Within DFT-PBEsol, Au2CsK3P2 (space group Pm) is found to have a lowest optical phonon at the zone centre (negative if imaginary) of 39.69 cm⁻¹.
Se4Sn2Te2Ti (space group C2/m) was studied in DFT (LDA), where its lowest optical phonon at the zone centre (negative if imaginary) equals -25.34 cm⁻¹.
ScHfRh2 (space group Fm-3m) was studied in DFT-PBEsol, where its lowest optical phonon at the zone centre (negative if imaginary) equals 131.4 cm⁻¹.
YbCo2 (space group Fd-3m) (+3% biaxial strain in the (001) plane, other dimensions held) was studied in SevenNet-0 (machine-learned potential), where its lowest optical phonon at the zone centre (negative if imaginary) equals -37.85 cm⁻¹.